DFT results

Ta2Nb2As3P5 (space group P1) | DFT-r2SCAN | average distance d_avg from P to the 6 nearest atoms 2.649 angstrom
TiTaRu2 (space group Cmmm), neutral Ta vacancy (next to 8 Ru, 4 Ta and 2 Ti), 24 atoms/cell | DFT-r2SCAN | average DOS within approximately ±0.4 eV of the Fermi level 0.394 states/eV per atom
Mg2ZrRh (space group F-43m) | MS-PBEl | average DOS within approximately ±0.4 eV of the Fermi level 0.848 states/eV per atom
Al3GaSn4Te4 (space group Pm) | HSE06+D3(BJ) | mean atomic volume 30.9 Å3/atom